c-In₂O₃, B_In, C2-symmetric In site, q = +3, 1 unpaired electron(s), off-centre B by r²SCAN -> B off-centering distance d_off 0.85 Å